Calculated properties

Q: What does DFT-r2SCAN give for the carbon-oxygen pair (C<sub>Si</sub>–O<sub>C</sub>) in 4H-silicon carbide in No. 186 (4H polytype, charge +2, Cs symmetry, local vibrational mode: the highest of 2)?
A: The harmonic isotope shift ν(¹³C) − ν(¹²C) for substitution of the defect C atom is -20.4 cm^-1.

Task: estimate the DFT-r2SCAN result for C on Si's site next to C on Si's site in alpha-quartz SiO2 in P3221 (charge +1, C1 symmetry, local vibrational mode: the 3rd highest of 5) (remark: its lab check passed, but had no case like this).
Answer: harmonic isotopic shift Δν of the doubly labelled ¹³C₂ defect relative to the ¹²C₂ defect -38.2 cm^-1

Task: estimate the DFT-r2SCAN result for interstitial N next to interstitial O in diamond cubic Si in Fd-3m (charge -1, Cs symmetry, local vibrational mode: the highest of 5, an asymmetric Si-O-Si stretch).
Answer: harmonic ¹⁶O → ¹⁸O isotope shift for the defect O atom -40.8 cm^-1 and change in harmonic vibrational frequency on ¹⁵N labelling of the ¹⁴N atom of the defect -1.1 cm^-1